single C_Si defect in the first atomic layer of Co/Si-terminated CoSi<sub>2</sub>(110), optimized geometry has C off its nominal site by r2SCAN+rVV10 on rescaled rev-vdW-DF2 geometries (remark: the same calculation in rev-vdW-DF2 missed its lab check on pure metals) => substitution energy (C taken from gaseous CH4 minus 2 H2, Si returned to solid Si) 3.66 eV, segregation energy (from the like site 3.8 Å deep, negative if this site is favored) -0.44 eV
substitutional Si at the Al site 2.1 Å below the Al/Ru-terminated RuAl(110) surface by r2SCAN+rVV10 on rescaled rev-vdW-DF2 geometries (remark: the same calculation in rev-vdW-DF2 missed its lab check on pure metals; the slab may have a lower magnetic state) => substitution energy (Si taken from solid Si, Al returned to solid Al) -0.39 eV, segregation energy (from the like site 4.2 Å deep, negative if this site is favored) 0.03 eV
Ag_Si in NbSi<sub>2</sub>(10-12) (Si termination, depth 4.1 Å) by r2SCAN+rVV10 on rescaled rev-vdW-DF2 geometries (remark: the same calculation in rev-vdW-DF2 missed its lab check on pure metals) => substitution energy (Ag taken from solid Ag, Si returned to solid Si) 2.61 eV
substitutional Si at the Ni site 3.8 Å below the surface of Si-terminated NiSi<sub>2</sub>(111) by r2SCAN+rVV10 on rescaled rev-vdW-DF2 geometries (remark: the same calculation in rev-vdW-DF2 missed its lab check on pure metals) => substitution energy (Si taken from solid Si, Ni returned to ferromagnetic solid Ni) 3.48 eV
N in place of one Cu atom 1.2 Å below the Cu(110) surface, N relaxes off the site by BEEF-vdW on rescaled rev-vdW-DF2 geometries (remark: the same calculation in rev-vdW-DF2 missed its lab check on pure metals; metastable, as a structure with a displaced host atom lies lower) => substitution energy (N taken from gaseous NH3 minus 3/2 H2, Cu returned to solid Cu) 2.51 eV, segregation energy (from the like site 3.7 Å deep, negative if this site is favored) -1.10 eV
substitutional Hf at the Al site 4.9 Å below the Al/Sc-terminated Al<sub>3</sub>Sc(111) surface by BEEF-vdW on rescaled rev-vdW-DF2 geometries (remark: the same calculation in rev-vdW-DF2 missed its lab check on pure metals) => substitution energy (Hf taken from solid Hf, Al returned to solid Al) 1.20 eV
substitutional As on the Si site 0.6 Å below the Ni-terminated δ-Ni<sub>2</sub>Si(100) surface, off-site relaxation of As, indices for a cell with b < a < c by rev-vdW-DF2 (remark: this method missed its lab check on pure metals; the clean slab may be magnetic) => substitution energy (As taken from gaseous AsH3 minus 3/2 H2, Si returned to solid Si) -1.02 eV
substitutional Ta at the Al site 4.2 Å below the Al/Ni-terminated NiAl(110) surface by rev-vdW-DF2 (remark: this method missed its lab check on pure metals) => substitution energy (Ta taken from solid Ta, Al returned to solid Al) 1.34 eV